First-principles data

r2SCAN+rVV10 run on Hf3S5Te in P31m finished: directionally averaged hole effective mass (harmonic mean) = 0.395 m₀
DFT (PBEsol) run on monoclinic MgP2O6 in No. 12 (remark: doubtful) finished: directionally averaged hole effective mass (harmonic mean) = 1.914 m₀
HSE06+D3(BJ) run on monoclinic Cu2SbPS8 in No. 5 finished: directionally averaged hole effective mass (harmonic mean) = 1.131 m₀, modulus of rigidity (Hill average) = 8.94 GPa, Young's modulus (Voigt–Reuss–Hill average) = 23.44 GPa, maximum zone-centre phonon frequency ω_max of the modelled cell = 633.9 cm⁻¹, CuPS4–CuSbS4 mixing energy (P-1 endmembers as reference) = -1.284 meV per atom, ν_VRH = 0.312
DFT (PBEsol) run on cubic PdSrF6 in No. 225 (remark: doubtful) finished: directionally averaged hole effective mass (harmonic mean) = 5.507 m₀
r2SCAN-L run on trigonal Al5InAs3P3 in No. 156 finished: directionally averaged hole effective mass (harmonic mean) = 0.336 m₀
EV93 run on tetragonal YLiS2 in No. 122 (remark: doubtful) finished: directionally averaged hole effective mass (harmonic mean) = 2.597 m₀
HSE06 hybrid DFT run on tetragonal Zr2HfSiO8 in No. 111 (remark: doubtful) finished: directionally averaged hole effective mass (harmonic mean) = 2.887 m₀
r2SCAN+D4 run on LiZn2GaS4 in I-42m finished: directionally averaged hole effective mass (harmonic mean) = 0.595 m₀
rVV10 run on trigonal TiP2O6F2 in No. 147 (remark: doubtful: two programs disagree under rVV10) finished: directionally averaged hole effective mass (harmonic mean) = 3.563 m₀, ν_VRH = 0.165
r2SCAN meta-GGA run on Rb3KCu4O4 in Imm2 (remark: doubtful) finished: directionally averaged hole effective mass (harmonic mean) = 0.758 m₀
r2SCAN meta-GGA run on MgZn3Se4 in Pm finished: directionally averaged hole effective mass (harmonic mean) = 0.402 m₀
HSE06 hybrid DFT run on monoclinic KSeBiS in No. 8 finished: directionally averaged hole effective mass (harmonic mean) = 0.845 m₀, maximum zone-centre phonon frequency ω_max of the modelled cell = 349.2 cm⁻¹
r2SCAN meta-GGA run on triclinic ZnAgKSeS in No. 2 finished: directionally averaged hole effective mass (harmonic mean) = 0.616 m₀
r2SCAN+D3(BJ) run on cubic MoMgSrBaO6 in No. 216 (remark: doubtful) finished: directionally averaged hole effective mass (harmonic mean) = 1.485 m₀
TM run on cubic Ba3SiO5 in No. 215 (remark: doubtful) finished: directionally averaged hole effective mass (harmonic mean) = 1.038 m₀
optB88-vdW run on rhombohedral ordered Ba0.8Ca0.2Se in No. 166 finished: directionally averaged hole effective mass (harmonic mean) = 0.507 m₀, modulus of rigidity (Hill average) = 24.25 GPa, Young's modulus (Voigt–Reuss–Hill average) = 60.47 GPa, c11 = 68.63 GPa, c12 = 21.83 GPa